formula	space group	case	theory	heat of formation [eV/atom]	lab value
Sn5In3Na3	No. 215	-	r²SCAN+rVV10	-0.19	-
MnLi2S2	No. 139	-	r²SCAN+rVV10	-1.01	-
IrSbTe4	P-1	-	r²SCAN+rVV10	-0.20	-
Ga2O3	No. 62	spin polarisation off	r²SCAN+rVV10	-2.06	Ga2O3 (C2/m): formation enthalpy = -1083.5 kJ/mol (298 K)
AuZrMg2	No. 26	-	r2SCAN	-0.35	-
MnSr2OS3	No. 1	-	r2SCAN	-1.98	-
Ba2K2SCl4	No. 36	-	r2SCAN	-2.45	-
TaSn2Tl2O5	No. 99	-	r2SCAN	-1.73	-
ordered Mo5Ge0.4Si1.6	No. 141	spin polarisation off	r2SCAN	-0.23	-
RuCaSb2Te6	No. 12	-	r2SCAN	-0.38	-
In2NiSb3	No. 15	-	r2SCAN	-0.12	-
fresnoite (TiBa2Si2O8)	-	-	HSE06	-3.15	-